| Formula | Space group | Method | Remark | Enthalpy of formation [eV atom⁻¹] |
|---|---|---|---|---|
| monoclinic Ag2FeInO4 | C2/m | HSE06 | - | -1.07 |
| tetragonal Na2TiWN4 | I-4 | r²SCAN | - | -0.96 |
| monoclinic GaIn3As4 | P2/m | HSE06 | - | -0.02 |
| monoclinic GaAlSe3 | Cc | PET-MAD-S 1.6+D3(BJ) (machine-learned potential) | - | -0.85 |
| tetragonal LiBaScP2 | I-4m2 | LDA | - | -1.22 |
| tetragonal HfNbCN | I4_1md | BLYP | doubtful: it includes the strain energy of another functional's geometry | -1.23 |
| La2W4Pb2SiGeC2 | I4mm | r²SCAN | - | -0.13 |
| trigonal Nb3VSi2C2 | P3m1 | PBEsol | - | -0.62 |
| rhombohedral Zn3Ga2O6 | R3m | LDA | doubtful: it includes the strain energy of another functional's geometry | -1.93 |
| triclinic As2TeSeCl2 | P-1 | optB88-vdW | - | -0.46 |
| orthorhombic Zn3Te2Se | Immm | r²SCAN | - | -0.31 |
| rhombohedral FeCN2 | R-3m | WC | doubtful: it includes the strain energy of another functional's geometry | 0.07 |